Simulation summary

Q: What does r²SCAN give for TbMnB4 in Pbam?
A: The shortest B–B distance is 1.71 angstrom, the nearest-neighbour bond length d(Mn–B) is 2.24 angstrom and the nearest-neighbour bond length d(Tb–B) is 2.61 angstrom.

Task: estimate the r²SCAN+rVV10 result for LiNb2Po4OCl10 in P1.
Answer: nearest-neighbour bond length d(Nb–O) 1.88 angstrom, nearest-neighbour bond length d(Nb–Cl) 2.31 angstrom, nearest-neighbour bond length d(Li–Cl) 2.32 angstrom and shortest Po–Po distance 2.88 angstrom

Task: estimate the r²SCAN result for La3Mg4Cu4 in Immm.
Answer: nearest-neighbour bond length d(Mg–Cu) 2.68 angstrom and nearest-neighbour bond length d(La–Cu) 3.05 angstrom

Task: estimate the r²SCAN+rVV10 result for Al(NH3)2F3 in C2/m.
Answer: nearest-neighbour bond length d(N–H) 1.02 angstrom and nearest-neighbour bond length d(Al–F) 1.77 angstrom

Q: What does r²SCAN give for LaAg5 in P6/mmm?
A: The shortest Ag–Ag distance is 2.72 angstrom and the nearest-neighbour bond length d(La–Ag) is 3.36 angstrom.

Task: estimate the r²SCAN result for CsCl-type HoHg.
Answer: nearest-neighbour bond length d(Ho–Hg) 3.18 angstrom

Task: estimate the r²SCAN result for Sc3Ni8In in R3m.
Answer: shortest Ni–Ni distance 2.40 angstrom, nearest-neighbour bond length d(Sc–Ni) 2.79 angstrom and nearest-neighbour bond length d(Ni–In) 2.83 angstrom

Task: estimate the r²SCAN result for BaSrCaMgSi2O8 in P3m1.
Answer: nearest-neighbour bond length d(Si–O) 1.59 angstrom, nearest-neighbour bond length d(Mg–O) 2.06 angstrom, nearest-neighbour bond length d(Ca–O) 2.26 angstrom, nearest-neighbour bond length d(Sr–O) 2.35 angstrom and nearest-neighbour bond length d(Ba–O) 2.77 angstrom

Task: estimate the r²SCAN result for Ga2Al2Sn in P4/mbm.
Answer: nearest-neighbour bond length d(Ga–Al) 2.75 angstrom and shortest Sn–Sn distance 3.03 angstrom

Task: estimate the r²SCAN result for CuFeIrS4 in Imma.
Answer: nearest-neighbour bond length d(Cu–S) 2.26 angstrom, nearest-neighbour bond length d(Fe–S) 2.32 angstrom and nearest-neighbour bond length d(Ir–S) 2.36 angstrom

Q: What does r²SCAN give for Li3NpV2Se6 in P-1?
A: The nearest-neighbour bond length d(V–Se) is 2.57 angstrom, the nearest-neighbour bond length d(Li–Se) is 2.66 angstrom and the nearest-neighbour bond length d(Np–Se) is 2.79 angstrom.

Q: What does r²SCAN+rVV10 give for Ba3AlO in Pm-3m?
A: The nearest-neighbour bond length d(Ba–O) is 2.72 angstrom and the nearest-neighbour bond length d(Ba–Al) is 3.85 angstrom.

Q: What does r²SCAN+rVV10 give for C12H32CuF2N4O4 in P-1?
A: The nearest-neighbour bond length d(H–O) is 0.98 angstrom, the nearest-neighbour bond length d(N–H) is 1.03 angstrom, the nearest-neighbour bond length d(H–C) is 1.09 angstrom, the nearest-neighbour bond length d(H–F) is 1.51 angstrom and the nearest-neighbour bond length d(N–Cu) is 2.01 angstrom.

Q: What does r²SCAN give for aluminum phosphite (Al2(HPO3)3) in P63/m?
A: The nearest-neighbour bond length d(H–P) is 1.39 angstrom, the nearest-neighbour bond length d(P–O) is 1.51 angstrom and the nearest-neighbour bond length d(Al–O) is 1.82 angstrom.

Q: What does r²SCAN give for Sc2PtSi in P21/m?
A: The nearest-neighbour bond length d(Pt–Si) is 2.59 angstrom and the nearest-neighbour bond length d(Sc–Pt) is 2.77 angstrom.

Q: What does r²SCAN give for Th3WN6 in Cmc21?
A: The nearest-neighbour bond length d(W–N) is 1.86 angstrom and the nearest-neighbour bond length d(Th–N) is 2.30 angstrom.

Q: What does r²SCAN give for VFe2Pt2 in C2/m?
A: The nearest-neighbour bond length d(Fe–Pt) is 2.65 angstrom and the nearest-neighbour bond length d(V–Fe) is 2.67 angstrom.

Q: What does r²SCAN give for La2IrPdAg in P4/nmm?
A: The nearest-neighbour bond length d(La–Ir) is 2.73 angstrom and the nearest-neighbour bond length d(Pd–Ag) is 2.89 angstrom.

Q: What does r²SCAN give for Co3Ni in R-3m?
A: The shortest Co–Co distance is 2.47 angstrom and the shortest Ni–Ni distance is 2.47 angstrom.

Task: estimate the r²SCAN result for Mg3Au4Al7 in C2/m.
Answer: nearest-neighbour bond length d(Au–Al) 2.51 angstrom and nearest-neighbour bond length d(Mg–Au) 2.84 angstrom

Q: What does r²SCAN give for FePd12Bi3 in P4/mmm?
A: The nearest-neighbour bond length d(Fe–Pd) is 2.71 angstrom, the shortest Pd–Pd distance is 2.71 angstrom and the nearest-neighbour bond length d(Pd–Bi) is 2.86 angstrom.

Q: What does r²SCAN+rVV10 give for YCu2Sb2O4S2 in I4/mmm?
A: The nearest-neighbour bond length d(Sb–O) is 2.15 angstrom, the nearest-neighbour bond length d(Cu–S) is 2.33 angstrom and the nearest-neighbour bond length d(Y–O) is 2.34 angstrom.

Q: What does r²SCAN give for La2MnPd3Ge4 in P-4m2?
A: The nearest-neighbour bond length d(Pd–Ge) is 2.52 angstrom, the nearest-neighbour bond length d(Mn–Ge) is 2.59 angstrom and the nearest-neighbour bond length d(La–Ge) is 3.31 angstrom.

Task: estimate the r²SCAN result for CaY3Au2 in Pmc21.
Answer: nearest-neighbour bond length d(Y–Au) 2.89 angstrom and nearest-neighbour bond length d(Ca–Au) 3.02 angstrom

Q: What does r²SCAN give for TaFeAl in Amm2?
A: The shortest Fe–Fe distance is 2.37 angstrom, the shortest Al–Al distance is 2.41 angstrom, the nearest-neighbour bond length d(Fe–Al) is 2.42 angstrom, the nearest-neighbour bond length d(Ta–Al) is 2.83 angstrom and the nearest-neighbour bond length d(Ta–Fe) is 2.85 angstrom.

Task: estimate the r²SCAN+rVV10 result for C16H12N2O in P21.
Answer: nearest-neighbour bond length d(C–H) 1.08 angstrom, nearest-neighbour bond length d(C–O) 1.23 angstrom, shortest N–N distance 1.35 angstrom, nearest-neighbour bond length d(C–N) 1.36 angstrom and shortest C–C distance 1.38 angstrom

Task: estimate the r²SCAN result for Ti2IrCu in Cmcm.
Answer: nearest-neighbour bond length d(Ti–Cu) 2.61 angstrom and nearest-neighbour bond length d(Ti–Ir) 2.62 angstrom

Q: What does r²SCAN+rVV10 give for Rb4P2S6 in P21/c?
A: The nearest-neighbour bond length d(P–S) is 2.01 angstrom and the nearest-neighbour bond length d(Rb–S) is 3.22 angstrom.

Q: What does r²SCAN+rVV10 give for C14H12BrF3O2 in P21?
A: The nearest-neighbour bond length d(C–H) is 1.08 angstrom, the nearest-neighbour bond length d(C–O) is 1.20 angstrom, the shortest C–C distance is 1.34 angstrom, the nearest-neighbour bond length d(C–F) is 1.34 angstrom and the nearest-neighbour bond length d(C–Br) is 1.90 angstrom.

Task: estimate the r²SCAN result for La2NiAg in P21/m.
Answer: shortest Ag–Ag distance 2.88 angstrom, shortest Ni–Ni distance 2.89 angstrom and nearest-neighbour bond length d(La–Ni) 2.94 angstrom

Q: What does r²SCAN give for La3ZrN4 in Cmmm?
A: The nearest-neighbour bond length d(Zr–N) is 2.29 angstrom and the nearest-neighbour bond length d(La–N) is 2.56 angstrom.

Q: What does r²SCAN give for Ca2Pd4AuGa3 in P-4m2?
A: The nearest-neighbour bond length d(Pd–Ga) is 2.43 angstrom, the nearest-neighbour bond length d(Pd–Au) is 2.70 angstrom and the nearest-neighbour bond length d(Ca–Pd) is 3.05 angstrom.